First-principles data

amorphous indium-gallium oxide (1:2 In:Ga), O atom (bonded to 3 In; 3.08 Å from the defect) at an O vacancy holding one H (charge +1; as H on metal; the missing O was bonded to 3 In and 1 Ga; nearest metals Ga at 1.9 Å, In at 2.1 Å, In at 2.3 Å, In at 2.7 Å and In at 3.6 Å) by DFT-r2SCAN (remark: not checked against measurements; a learned potential made the glass; without the cell's charged background, about 0.2 eV higher per unit of positive charge; with the core hole its sign may differ) → O 1s binding energy shift without final-state effects, relative to the O average in the defect-free film 0.01 eV, initial-state O 1s core-level binding energy shift relative to the same atom in the defect-free structure 0.05 eV
α-aluminium oxide, Y_Al-C_Al pair, charge +2, C1 symmetry, local vibrational mode: the 2nd highest of 3 by DFT-r2SCAN → mode kinetic energy fraction on the defect C 0.75, fraction of the mode's kinetic energy on one O atom 1.30 Å from the defect C atom 0.12, kinetic energy distribution (KED) fraction for the more strongly contributing of 2 O atoms located 1.29 Å from the defect C 0.07, fraction of the mode's kinetic energy on an O atom 1.29 Å from the defect's C (smaller fraction of 2 such atoms) 0.04, vibration angle of the defect's C atom with respect to the c-axis 89 deg
diamond-cubic germanium, Pt_Ge center, at the measured lattice, charge +1, spin 1/2, about C3v symmetry, nucleus: Ge with 4 Ge at 2.45 Å, 6.14 Å from the atom with the most spin, mean of 3 alike by PBEsol on HSE06 geometries (remark: sensitive to the k-mesh; rough, as it's sensitive to the k-mesh; the isotropic part lacks core polarization) → isotropic ⁷³Ge hyperfine constant -17.3 MHz, anisotropic ⁷³Ge hyperfine coupling constant b (A∥ = a + 2b) -1.09 MHz
2H-WS2 (space group P63/mmc), N on S's site next to Ta on W's site, 2H polytype, at the measured lattice, charge -1, Cs symmetry, local vibrational mode: the 3rd highest of 4 by DFT-r2SCAN → harmonic ¹⁴N → ¹⁵N isotope shift for the defect N atom -18.6 cm^-1